Within r²SCAN, ZnRh3 (Pm-3m) is found to have a density ρ of 11.39 g/cc, an energy relative to competing phases of 87 meV per atom, an E_coh of 4.58 eV per atom and a DOS at E_F of 1.10 per eV per atom.

Na3CoCl6 (R-3) was studied in r2SCAN+U, where its density ρ equals 2.35 g/cc and its energy relative to competing phases equals 77 meV per atom.

Ga2ZnCuNiGd (Cmcm) was studied in r2SCAN+rVV10, where its calculated band-gap energy equals 0.00 eV.

TcNbSrKO6 (P4/nmm) was studied in r²SCAN, where its ΔE_f equals -2.62 eV per atom.

AuBa2N (R-3m) was studied in r²SCAN, where its ΔE_f equals -0.68 eV per atom.

Within PBEsol against the same mixture, InAg4Sm (F-43m) (compare: mixture) is found to have a PBEsol energy relative to the mixture of competing phases of -4 meV per atom.

CdAgTlTe2 (I-4m2) was studied in r2SCAN+rVV10, where its net magnetic moment μ equals 0.00 μB/atom.

LuCsOF2 (P4/mmm) was studied in r²SCAN, where its r2SCAN high-frequency relative permittivity equals 2.99.

ordered GeTe0.5Se0.5 (R3m) was studied in HSE06, where its calculated smallest direct gap equals 0.90 eV and its calculated E_g^SOC equals 0.64 eV.

LiLuSiO4 (Pbcn) was studied in HSE06, where its volume per atom equals 10.0 A^3/atom.

Within r²SCAN, Os2LaSi2B (P4/mmm) is found to have a ΔE_f of -0.56 eV per atom.

β-thorium(IV) chloride was studied in PBE, where its ΔE_f equals -2.21 eV per atom. Measurements on it find a formation enthalpy of -1186.2 kJ/mol (298 K).

Within r²SCAN, N2H8CsCrO8 (I-42m) (remark: the magnetic order is undecided) is found to have a maximum magnetic moment on an individual atom of 1.06 Bohr magnetons, a net magnetization of 0.06 T and an E(lowest non-FM order) − E(FM) of 0.0 meV per magnetic atom.

Within PBE, Al2PtLaSi (I4mm) is found to have a ΔE_f of -0.96 eV per atom.

FeNiSmCaO6 (Pc) was studied in r2SCAN+U, where its volume per atom equals 10.9 A^3/atom.

YCuTe2 (P63mc) was studied in HSE06, where its calculated smallest direct gap equals 1.94 eV.

Within DFT (HSE06), FeF2 (I-42d) (start: HSE06) is found to have a HSE06 band gap before the G0W0 quasiparticle correction of 2.88 eV.

AcKSiS4 (P21/m) was studied in HSEsol, where its calculated band-gap energy equals 3.69 eV.

Within HSE06, VScBa2O6 (R-3m) is found to have a calculated band-gap energy of 2.76 eV.

NaC4 (P-3m1) was studied in r2SCAN+rVV10, where its net magnetic moment μ equals 0.00 μB/atom.

Fe2Co3Ca2O10 (P1) was studied in r²SCAN, where its energy relative to competing phases equals 58 meV per atom and its E_coh equals 5.16 eV per atom.

Fr2CdSnPo4 (I-42m) was studied in r2SCAN+rVV10, where its calculated band-gap energy equals 0.76 eV.

trimanganese dinitride (Mn3N2) (R-3c) was studied in r²SCAN, where its calculated band-gap energy equals 0.00 eV.

Within PBE, Ti2CrO6 (C2/c) is found to have a maximum magnetic moment on an individual atom of 1.65 Bohr magnetons, a net magnetization of 0.23 T, an absolute spin polarisation at the Fermi level of 100 % and an E(lowest non-FM order) − E(FM) of 2 meV per magnetic atom.